DFT results

compound; space group; case; theory; remark; surface energy σ [J m-2]
Cd2SSe; P6_3mc; (10-10) slab, 3.7 Å slab; PBEsol; -; 0.30
Ga3P2As; I-4m2; (100) surface, 7.8 Å film; SCAN; doubtful: it includes the strain energy of another functional's geometry; 0.84